DFT results

Compound, Space group, System, Theory, Result, lab value
Al2PdFe, "P4/mmm, No. 123", -, r2SCAN, ρ 6.91 g/cc; ΔE vs. competing phases 10 meV atom⁻¹; cohesive energy per atom 4.57 eV per atom; total DOS at the Fermi energy 0.25 per eV per atom, -
PtSnO6C, "P21, No. 4", -, r²SCAN+rVV10, ρ 6.33 g/cc; ΔE vs. competing phases 79 meV atom⁻¹; cohesive energy per atom 5.08 eV per atom, -
AcAgAlNbO6, R3, -, r2SCAN, ρ 7.70 g/cc; ΔE vs. competing phases 97 meV atom⁻¹; cohesive energy per atom 6.18 eV per atom, -
SnMgSb2, "R3m, No. 160", -, r²SCAN+rVV10, ρ 4.68 g/cc; ΔE vs. competing phases 76 meV atom⁻¹; cohesive energy per atom 2.85 eV per atom; total DOS at the Fermi energy 0.07 per eV per atom, -
MnCoLiO4, "Imma, No. 74", -, r²SCAN+U, ρ 4.73 g/cc, -
VB2O4, "P21/c, No. 14", -, r²SCAN+U, ρ 3.62 g/cc, -
CuHf2Si3, "P21/m, No. 11", -, r2SCAN, ρ 9.24 g/cc; ΔE vs. competing phases 99 meV atom⁻¹; cohesive energy per atom 5.62 eV per atom; total DOS at the Fermi energy 0.31 per eV per atom, -
IrAlSr2S5, "Pnma, No. 62", -, r2SCAN, ρ 4.67 g/cc; ΔE vs. competing phases 185 meV atom⁻¹; cohesive energy per atom 4.67 eV per atom, -
Pt5NiSr3, "R-3m, No. 166", -, r2SCAN, ρ 12.30 g/cc; ΔE vs. competing phases 62 meV atom⁻¹; cohesive energy per atom 5.04 eV per atom; total DOS at the Fermi energy 0.51 per eV per atom, -
BiAu2AgO, "I4/mmm, No. 139", -, r²SCAN+rVV10, ρ 13.06 g/cc; ΔE vs. competing phases 158 meV atom⁻¹; cohesive energy per atom 3.57 eV per atom; total DOS at the Fermi energy 0.43 per eV per atom, -
ReMn, P-6m2, no spin, r2SCAN, ρ 15.62 g/cc; cohesive energy per atom 5.02 eV per atom; total DOS at the Fermi energy 1.146 per eV per atom, -
AgZnAs, F-43m, -, r²SCAN+rVV10, ρ 7.41 g/cc; cohesive energy per atom 2.60 eV per atom; total DOS at the Fermi energy 0.232 per eV per atom, -
NiCo5Ge3, "Pnma, No. 62", -, r2SCAN, ρ 9.23 g/cc; ΔE vs. competing phases 66 meV atom⁻¹; cohesive energy per atom 4.48 eV per atom; total DOS at the Fermi energy 0.55 per eV per atom, -
Sn2MgBaSe6, "P21/c, No. 14", -, r²SCAN+rVV10, ρ 4.77 g/cc; ΔE vs. competing phases 31 meV atom⁻¹; cohesive energy per atom 3.75 eV per atom, -
ZrSrBaO4, "C2/m, No. 12", -, r2SCAN, ρ 5.57 g/cc; ΔE vs. competing phases 47 meV atom⁻¹; cohesive energy per atom 6.36 eV per atom, -
Rh2Os2Cr, "R-3m, No. 166", -, r2SCAN, ρ 15.32 g/cc; ΔE vs. competing phases 66 meV atom⁻¹; cohesive energy per atom 6.15 eV per atom; total DOS at the Fermi energy 0.75 per eV per atom, -
In2Ge3Sb2, P3, -, r²SCAN+rVV10, ρ 5.63 g/cc; ΔE vs. competing phases 107 meV atom⁻¹; cohesive energy per atom 3.30 eV per atom; total DOS at the Fermi energy 0.09 per eV per atom, -
Ag2SiO3, "P212121, No. 19", -, r2SCAN, ρ 6.01 g/cc; ΔE vs. competing phases 13 meV atom⁻¹; cohesive energy per atom 4.73 eV per atom, density 6070 kg/m³ (orthorhombic)
ZnLaO2, "Amm2, No. 38", -, r2SCAN, ρ 6.71 g/cc; ΔE vs. competing phases 67 meV atom⁻¹; cohesive energy per atom 5.41 eV per atom; total DOS at the Fermi energy 0.03 per eV per atom, -
VPd2, C2/c, -, r2SCAN, ρ 10.05 g/cc; ΔE vs. competing phases 36 meV atom⁻¹; cohesive energy per atom 4.57 eV per atom; total DOS at the Fermi energy 0.64 per eV per atom, -
KBrO3, "R3m, No. 160", -, r2SCAN, ρ 3.28 g/cc; cohesive energy per atom 2.81 eV per atom, "density 3.27 g/cm³ (hexagonal, 298 K)"
Cs2KOsO6, Fmm2, -, r2SCAN, ρ 5.25 g/cc; cohesive energy per atom 4.16 eV per atom, -
PbNiO(BO3), Pnma, -, r²SCAN+U, ρ 6.91 g/cc; ΔE vs. competing phases 26 meV atom⁻¹, -
SnCrAuTe5, "P21/m, No. 11", -, r²SCAN+rVV10, ρ 7.66 g/cc; ΔE vs. competing phases 64 meV atom⁻¹; cohesive energy per atom 3.14 eV per atom; total DOS at the Fermi energy 0.41 per eV per atom, -